## RbCaTaO4 (rubidium calcium tantalum oxide) [#148]
r²SCAN results
εs: 6

## garnet-type Ca3Zn3Te2O12
r²SCAN results
εs: 10

## PdP2 (palladium phosphide) [#15]
r²SCAN results
εs: 20

## RbAu3Te2 [P-3m1]
r2SCAN+rVV10 results
εs: 13

## LiAgSn2Te3 (lithium silver tin telluride) [#160]
r2SCAN+rVV10 results
εs: 178

## LiMgPO4 [I-4]
r²SCAN results
εs: 5
experimental value: LiMgPO4 (Pnma): static permittivity = 6.4 (ceramic, microwave, sintered at 950 C for 2 h)

## SrMg2As2 (strontium magnesium arsenide) [#139]
r²SCAN results
εs: 36

## NaNbO2 (sodium niobium oxide) [#194]
HSE results
εs: 10